DFT results

the aqueous cleavage of the Si-O bond of Si(OSiH3)F2-OSiH3 (a cluster model of SiO2) by HF, 1 further explicit water, etchant at 1 mol/L, associative path; ωB97M-V/SMD//B3LYP-D4 (remark: this method missed its lab check; the change with temperature is unreliable); effective activation Gibbs energy at 80 °C (maximum rise above the lowest preceding minimum, reactants included) 59.0 kJ mol⁻¹; log10(k_Eyring/s⁻¹) per bond at 80 °C with 1 mol/L etchant 4.1
Si(OH)2F-OSi(OH)3 + 2 HF reaction (aqueous, Si-O cleavage, SiO2 cluster model), 3 further explicit waters, etchant at 1 mol/L, its parts already together, associative path; ωB97M-V/SMD//B3LYP-D4 (remark: this method missed its lab check; the change with temperature is unreliable); effective activation Gibbs energy at 80 °C (maximum rise above the lowest preceding minimum, reactants included) 55.3 kJ mol⁻¹; log10(k_Eyring/s⁻¹) per bond at 80 °C with 1 mol/L pre-associated etchant 4.7
cleavage of the Si–O bond by aqueous OH⁻ in the SiF3-OSiH3 cluster model of SiO2, 3 further explicit waters, etchant at 1 mol/L, associative path; ωB97M-V/SMD//B3LYP-D4 (remark: this method missed its lab check; the change with temperature is unreliable); effective activation Gibbs energy at 80 °C (maximum rise above the lowest preceding minimum, reactants included) 68.8 kJ mol⁻¹; log10(k_Eyring/s⁻¹) per bond at 80 °C with 1 mol/L etchant 2.7
acidic In–As hydrolysis (cluster: In(OH)2(H2O)-AsH2, model for: InAs, etchant: aq. H3O⁺), 3 further explicit waters, etchant at 1 mol/L, hydrolysis; ωB97M-V/SMD//B3LYP-D4 (remark: this method missed its lab check; the change with temperature is unreliable; the metal has fewer neighbors than in many solids, so may react far more easily than its film; the metal may hold too few waters; ωB97M-V's barriers on metals are below measured ones); effective activation Gibbs energy at 80 °C (maximum rise above the lowest preceding minimum, reactants included) 106.4 kJ mol⁻¹; log10(k_Eyring/s⁻¹) per bond at 80 °C with 1 mol/L etchant -2.9; effective activation Gibbs energy at 160 °C (maximum rise above the lowest preceding minimum, reactants included) 107.5 kJ mol⁻¹; log10(k_Eyring/s⁻¹) per bond at 160 °C with 1 mol/L etchant 0.0
the aqueous cleavage of the Si-Ge bond of Si(SiH3)2(OH)-GeH3 (a cluster model of SiGe) by water, 3 further explicit waters, in pure water, direct path with no adduct; ωB97M-V/SMD//B3LYP-D4 (remark: this method missed its lab check; the change with temperature is unreliable; ωB97M-V's barriers for Ge and SiGe are far above those from measured etch rates); effective activation Gibbs energy at 80 °C (maximum rise above the lowest preceding minimum, reactants included) 83.6 kJ mol⁻¹; log10 of the Eyring rate constant per bond (s⁻¹) in pure water at 80 °C 0.5; effective activation Gibbs energy at 160 °C (maximum rise above the lowest preceding minimum, reactants included) 97.2 kJ mol⁻¹; log10 of the Eyring rate constant per bond (s⁻¹) in pure water at 160 °C 1.2
wet-etch reaction in which HF in water breaks the Si-Si bond of silicon modeled as a Si(SiH3)2(OH)-SiH3 cluster, no further explicit waters, etchant at 1 mol/L, direct path with no adduct; ωB97M-V/SMD//B3LYP-D4 (remark: this method missed its lab check; the change with temperature is unreliable); effective activation Gibbs energy at 80 °C (maximum rise above the lowest preceding minimum, reactants included) 166.9 kJ mol⁻¹; log10(k_Eyring/s⁻¹) per bond at 80 °C with 1 mol/L etchant -11.8
Si nitride Si-N bond cleavage by F⁻ (Si(NH2)(OH)2-NH2 cluster, water as solvent), 3 further explicit waters, etchant at 1 mol/L, associative path; ωB97M-V/SMD//B3LYP-D4 (remark: this method missed its lab check; the change with temperature is unreliable; ωB97M-V's Si-N barriers are far below those from measured etch rates); effective activation Gibbs energy at 80 °C (maximum rise above the lowest preceding minimum, reactants included) 70.8 kJ mol⁻¹; log10(k_Eyring/s⁻¹) per bond at 80 °C with 1 mol/L etchant 2.4
the aqueous cleavage of the Si-O bond of Si(CH3)(OH)2-OSiH3 (a cluster model of a low-k organosilicate) by NH2OH (by its O), 3 further explicit waters, etchant at 1 mol/L, associative path; ωB97M-V/SMD//B3LYP-D4 (remark: this method missed its lab check; the change with temperature is unreliable); effective activation Gibbs energy at 80 °C (maximum rise above the lowest preceding minimum, reactants included) 110.1 kJ mol⁻¹; log10(k_Eyring/s⁻¹) per bond at 80 °C with 1 mol/L etchant -3.4
aqueous reaction of the HF2⁻ ion with Hf(OH)3-NHHf(OH)3 (a model cluster for the oxidised surface of hafnium nitride) that breaks the Hf–N bond, 3 further explicit waters, etchant at 1 mol/L, a path on which the metal first binds the new group; ωB97M-V/SMD//B3LYP-D4 (remark: this method missed its lab check; the change with temperature is unreliable; the metal has fewer neighbors than in many solids, so may react far more easily than its film; the metal may hold too few waters; ωB97M-V's barriers on metals are below measured ones; forms with a further bridge, which can be much lower, were left out); activation free energy at 80 °C (largest rise from the reactants or any earlier minimum, on or off the pathway) 96.7 kJ mol⁻¹; log10(k_Eyring/s⁻¹) per bond at 80 °C with 1 mol/L etchant -1.4
Si–Cl bond cleavage in SiH3-Cl by HF in aqueous solution, 3 further explicit waters, etchant at 1 mol/L, associative path; ωB97M-V/SMD//B3LYP-D4 (remark: this method missed its lab check; the change with temperature is unreliable; rough, as its top isn't a saddle); effective activation Gibbs energy at 80 °C (maximum rise above the lowest preceding minimum, reactants included) 42.7 kJ mol⁻¹; log10(k_Eyring/s⁻¹) per bond at 80 °C with 1 mol/L etchant 6.6
Si(OH)3-OAs(OH)2 + OH⁻ reaction in water (Si–O cleavage, cluster model of arsenic-doped oxide), 3 further explicit waters, etchant at 1 mol/L, associative path; ωB97M-V/SMD//B3LYP-D4 (remark: this method missed its lab check; the change with temperature is unreliable); effective activation Gibbs energy at 80 °C (maximum rise above the lowest preceding minimum, reactants included) 41.9 kJ mol⁻¹; log10(k_Eyring/s⁻¹) per bond at 80 °C with 1 mol/L etchant 6.7
Ge-Si bond oxidation in an aqueous medium with HO2⁻ as the oxidant (SiGe represented by a GeH(SiH3)2-SiH3 cluster), 3 further explicit waters, etchant at 1 mol/L, multistep oxidation; ωB97M-V/SMD//B3LYP-D4 (remark: this method missed its lab check; the change with temperature is unreliable; ωB97M-V's barriers for Ge and SiGe are far above those from measured etch rates); effective activation Gibbs energy at 80 °C (maximum rise above the lowest preceding minimum, reactants included) 48.6 kJ mol⁻¹; log10(k_Eyring/s⁻¹) per bond at 80 °C with 1 mol/L etchant 5.7
silicon–chlorine bond hydrolysis in SiCl3-Cl by liquid water, 3 further explicit waters, in pure water, associative path; ωB97M-V/SMD//B3LYP-D4 (remark: this method missed its lab check; the change with temperature is unreliable); effective activation Gibbs energy at 80 °C (maximum rise above the lowest preceding minimum, reactants included) 54.1 kJ mol⁻¹; log10 of the Eyring rate constant per bond (s⁻¹) in pure water at 80 °C 4.9; effective activation Gibbs energy at 160 °C (maximum rise above the lowest preceding minimum, reactants included) 65.6 kJ mol⁻¹; log10 of the Eyring rate constant per bond (s⁻¹) in pure water at 160 °C 5.0
aqueous-phase reaction of H2O with SiH2(OH)-SiH3 (Si cluster model) that breaks the Si-Si bond, 3 further explicit waters, in pure water, direct path with no adduct; ωB97M-V/SMD//B3LYP-D4 (remark: this method missed its lab check; the change with temperature is unreliable); effective activation Gibbs energy at 80 °C (maximum rise above the lowest preceding minimum, reactants included) 109.9 kJ mol⁻¹; log10 of the Eyring rate constant per bond (s⁻¹) in pure water at 80 °C -3.4; effective activation Gibbs energy at 160 °C (maximum rise above the lowest preceding minimum, reactants included) 122.0 kJ mol⁻¹; log10 of the Eyring rate constant per bond (s⁻¹) in pure water at 160 °C -1.8
the aqueous cleavage of the Ti-N bond of Ti(NH2)3-NHTi(NH2)3 (a cluster model of a nitrogen-rich nitride of Ti) by H2O2 (keeping its O-O bond), 3 further explicit waters, etchant at 1 mol/L, a path on which the metal first binds the new group; ωB97M-V/SMD//B3LYP-D4 (remark: this method missed its lab check; the change with temperature is unreliable; another path, with a much lower barrier, may be taken instead; the metal has fewer neighbors than in many solids, so may react far more easily than its film; the metal may hold too few waters; ωB97M-V's barriers on metals are below measured ones; forms with a further bridge, which can be much lower, were left out); effective activation Gibbs energy at 80 °C (maximum rise above the lowest preceding minimum, reactants included) 36.9 kJ mol⁻¹; log10(k_Eyring/s⁻¹) per bond at 80 °C with 1 mol/L etchant 7.4
Ge–H bond cleavage in GeF3-H by HF in aqueous solution, 3 further explicit waters, etchant at 1 mol/L, associative path; ωB97M-V/SMD//B3LYP-D4 (remark: this method missed its lab check; the change with temperature is unreliable; ωB97M-V's barriers for Ge and SiGe are far above those from measured etch rates); effective activation Gibbs energy at 80 °C (maximum rise above the lowest preceding minimum, reactants included) 94.0 kJ mol⁻¹; log10(k_Eyring/s⁻¹) per bond at 80 °C with 1 mol/L etchant -1.0